Calculated properties

Within HSEsol, cubic ordered Al0.75In0.25N in P-43m (remark: doubtful: it includes the strain energy of another functional's geometry) is found to have an energy of mixing from AlN and InN in the F-43m structure of 52.11 meV/atom.